Calculated properties

compound & symmetry & method & volume per atom [A^3/atom] \\
\hline
monoclinic ordered Zr0.5Ti0.5AsTe0.75Se0.25 & C2 & r2SCAN & 21.2 \\
RuRhAl4 & Cmmm & BEEF-vdW & 14.2 \\